{"compound": "Nb4CNO2", "space_group": "R-3m, no. 166", "system": "(1,1) superlattice", "method": "GGA-PBEsol", "volume per atom [Å³ per atom]": 11.1}
{"compound": "SrPbBiTaO6", "space_group": "Cm, no. 8", "system": "(1,1) superlattice", "method": "HSEsol", "calculated energy gap [eV]": 2.93}
{"compound": "ordered Ta0.5Nb0.5C", "space_group": "P-3m1, no. 164", "method": "GGA-PBEsol", "volume per atom [Å³ per atom]": 10.9}
{"compound": "Mn3InC", "space_group": "Pm-3m", "method": "LDA", "ΔE_f [eV atom⁻¹]": 0.00}
{"compound": "TaS2", "system": "isolated sheet", "method": "r2SCAN+D3(BJ)", "ΔE_f [eV atom⁻¹]": -1.15}
{"compound": "CoNiCu2", "space_group": "P2/c, no. 13", "system": "(2,2) superlattice", "method": "MACE-MPA-0 (machine-learned potential)", "volume per atom [Å³ per atom]": 11.4}
{"compound": "NbSSe", "system": "isolated sheet, 2L, θ = 180°, Se atop S", "method": "GGA-PBEsol", "average DOS within approximately ±0.2 eV of the Fermi level [states/eV per atom]": 0.895}
{"compound": "BaSrTi2O6", "space_group": "P4/mmm, no. 123", "system": "(1,1) superlattice", "method": "GLLB-SC", "CBM effective mass [m_0]": 0.75}
{"compound": "ordered In0.5Ga0.5S", "system": "isolated sheet, bilayer, parallel stacking, S over In", "method": "PBE+D3(BJ)", "remark": "doubtful", "EA [eV]": 4.93}
{"compound": "3R-MoSSe", "space_group": "R3m", "method": "LDA", "volume per atom [Å³ per atom]": 18.0}
{"compound": "SnS2", "system": "sheet, two layers, turned 180°, S over S", "method": "LDA", "ionization potential (IP) [eV]": 6.92}
{"compound": "Heusler VCo2Sn", "method": "LDA (VWN)", "calculated energy gap [eV]": 0.00}
{"compound": "Hf2PtGa", "space_group": "Pmmm, no. 47", "method": "GGA-PBEsol", "ΔE_f [eV atom⁻¹]": -0.70}
{"compound": "InAlAsSb", "space_group": "Pmm2, no. 25", "method": "BLYP+D3(BJ)", "ΔE_f [eV atom⁻¹]": -0.26}
{"compound": "NiCuAl2", "space_group": "P4/mmm, no. 123", "method": "GGA-PBEsol", "average DOS within approximately ±0.4 eV of the Fermi level [states/eV per atom]": 0.243}
{"compound": "InGaSTe", "system": "sheet", "method": "LDA", "remark": "doubtful: it includes the strain energy of another functional's geometry", "ΔE_f [eV atom⁻¹]": -0.40}
{"compound": "Mg2CdAsP", "space_group": "Pmm2, no. 25", "system": "(1,1) superlattice", "method": "GGA-PBEsol", "ΔE_f [eV atom⁻¹]": -0.37}
{"compound": "FeCo2Ni", "space_group": "P3m1, no. 156", "method": "WC", "average DOS within approximately ±0.4 eV of the Fermi level [states/eV per atom]": 0.991, "spin polarization P close to the Fermi level [%]": -44.75, "maximum local spin moment [μB]": 2.356}
{"compound": "FeBr2", "system": "isolated sheet", "method": "LDA", "average DOS within approximately ±0.2 eV of the Fermi level [states/eV per atom]": 1.003, "spin polarization P close to the Fermi level [%]": -100, "maximum local spin moment [μB]": 3.340}
{"compound": "Be8Cu2MgCd", "space_group": "P-4m2, no. 115", "system": "(2,2) superlattice", "method": "GGA-PBE", "average DOS within approximately ±0.4 eV of the Fermi level [states/eV per atom]": 0.192}
{"compound": "GaS", "system": "sheet, two layers, turned 180°, S over a hollow", "method": "LDA", "calculated energy gap [eV]": 2.00}
{"compound": "ordered Ga0.5Al0.5P", "space_group": "P3m1, no. 156", "method": "GGA-PBEsol", "D_calc [g/cc]": 3.245, "mean nearest-neighbor separation [angstrom]": 2.360, "unit-cell parameter a [angstrom]": 3.848, "c [angstrom]": 6.333, "average distance d_avg from P to the 4 nearest atoms [angstrom]": 2.362}
{"compound": "Sb2FeGaO6", "space_group": "R3, no. 146", "method": "GGA-PBE", "remark": "not the ground state; doubtful", "CBM effective mass [m_0]": 2.84}
{"compound": "CoMn", "space_group": "P-6m2, no. 187", "method": "RPBE", "calculated energy gap [eV]": 0.00}
{"compound": "InTe", "system": "sheet", "method": "PBE+D3(BJ)", "ΔE_f [eV atom⁻¹]": -0.19}
{"compound": "AlBNP", "space_group": "P3m1, no. 156", "method": "GGA-PBE", "m_h* (harmonic average over directions) [m_0]": 0.396}
{"compound": "ScGe2SbS5", "system": "sheet, two layers, turned 180°, S over S", "method": "LDA", "calculated energy gap [eV]": 0.00}
{"compound": "PtSe2", "system": "sheet, two layers, turned 180°, Se over Se", "method": "LDA", "binding energy per unit area between the two layers [J/m2]": 0.086}
{"compound": "CsRbSn2Br6", "space_group": "P4/mmm", "system": "1 + 1 superlattice", "method": "LDA", "incompressibility [GPa]": 25}
{"compound": "CoPtPdNi", "space_group": "Pmmm, no. 47", "method": "GGA-PBE", "ΔE_f [eV atom⁻¹]": -0.02}
{"compound": "ordered CdS0.5Te0.5", "space_group": "P-4m2, no. 115", "method": "PET-MAD-S 1.6 (machine-learned potential)", "ΔE_f [eV atom⁻¹]": -0.67}
{"compound": "WSTe", "system": "isolated sheet, 2L, θ = 180°, S atop Te", "method": "r2SCAN+rVV10", "remark": "doubtful", "ionization potential (IP) [eV]": 3.16}